[MACE-MPA-0 (machine-learned potential)] Au5CuSn6 [C2/m] (remark: without LO-TO splitting): highest Γ-point phonon frequency = 179 cm^-1
[MACE-MPA-0 (machine-learned potential)] Fe2CoNi [Pmmm] (remark: without LO-TO splitting): highest Γ-point phonon frequency = 223 cm^-1
[DFT-PBEsol] RbFe2Bi2 [I4/mmm] (remark: without LO-TO splitting): highest Γ-point phonon frequency = 236 cm^-1
[SevenNet-0 (machine-learned potential)] PdNiSi2 [Pmn21] (remark: doubtful: it relaxed to a cell whose proportions differ from the given one's by over 8%; without LO-TO splitting): highest Γ-point phonon frequency = 372 cm^-1
[PET-OMAD-S (machine-learned potential)] InGaS3 [Cm] (remark: without LO-TO splitting): highest Γ-point phonon frequency = 371 cm^-1
[SevenNet-l3i5 (machine-learned potential)] TaNbB2 [Amm2] (remark: without LO-TO splitting): highest Γ-point phonon frequency = 547 cm^-1
[SevenNet-0 (machine-learned potential)] In2Ga2AlAs5 [R3m] (remark: without LO-TO splitting): highest Γ-point phonon frequency = 299 cm^-1
[DFT (LDA)] Ca2ZnSn [Amm2] (remark: doubtful: it relaxed to a cell whose proportions differ from the given one's by over 8%; without LO-TO splitting): highest Γ-point phonon frequency = 210 cm^-1
[SevenNet-l3i5 (machine-learned potential)] CoNiCuAl3 [Amm2] (remark: without LO-TO splitting): highest Γ-point phonon frequency = 325 cm^-1
[DFT-PBEsol] AuInSn [R-3m] (remark: without LO-TO splitting): highest Γ-point phonon frequency = 129 cm^-1
[PET-OMat-S+D3(BJ) (machine-learned potential)] WMoSe3Te [Pmn2_1] (remark: without LO-TO splitting): highest Γ-point phonon frequency = 322 cm^-1
[PET-OMAD-S+D3(BJ) (machine-learned potential)] SnPtS4 [P2/m] (remark: without LO-TO splitting): highest Γ-point phonon frequency = 333 cm^-1
[DFT-PBE] V2Mn [P-3m1] (remark: without LO-TO splitting): highest Γ-point phonon frequency = 294 cm^-1
[SevenNet-0+D3(BJ) (machine-learned potential)] Ga4AlAs5 [Cm] (remark: without LO-TO splitting): highest Γ-point phonon frequency = 311 cm^-1
[SevenNet-0+D3(BJ) (machine-learned potential)] HfPt2S6 [P-31m] (remark: doubtful: it relaxed to a cell whose proportions differ from the given one's by over 8%; without LO-TO splitting): highest Γ-point phonon frequency = 330 cm^-1
[PET-OMAD-S+D3(BJ) (machine-learned potential)] InGaS2 [R3m] (remark: without LO-TO splitting): highest Γ-point phonon frequency = 331 cm^-1